DFT results

- Ti3Nb3C2 (space group Pmm2): HSE computed electronic band gap 0.00 eV
- As2SO2 (space group C2): DD-RSH-CAM computed electronic band gap 3.89 eV
- RhAl3 (space group Cmcm): GGA-PBEsol computed electronic band gap 0.00 eV
- LiBaP (space group P-6m2): HSE computed electronic band gap 1.37 eV
- NbW5Mo4 (space group P4/mmm), (110) surface plane, 6.7 Å thick layer: HSE computed electronic band gap 0.00 eV
- SrPdAuAs2, (100) film, about 9 Å thick (on the ordered crystal's own axes), with Ag for the outermost Au: HISS+SOC computed electronic band gap 0.00 eV
- ordered Na1.5Li0.5MnBr2Cl2 (space group Pm): HSE computed electronic band gap 4.78 eV
- V4W5 (space group C2/m), (001) surface, 19.5 Å film: HSE computed electronic band gap 0.00 eV
- ThPbI2Br4 (space group Cc): revM06 computed electronic band gap 5.28 eV
- SrLaO4 (space group Cm), (010) surface, 10.1 Å film: HSE computed electronic band gap 0.00 eV
- NiTi (space group P21/m), (001) surface, 13.9 Å film: GGA-PBEsol computed electronic band gap 0.00 eV [expt.: bulk NiTi (martensite, P21/m): band gap = 0 eV (metallic, no gap)]
- MgNiO3 (space group R-3), (0001) surface plane, 13.5 Å thick layer: LDA computed electronic band gap 0.89 eV